DFT results

Crystal  Space group  System  Functional  Remark  Substitution energy E_sub [eV]
monoclinic CdAg2SiS3Se  Cm  Sb(Se), 1/4 substitution  r2SCAN+rVV10  doubtful: it includes the strain energy of another functional's geometry  1.83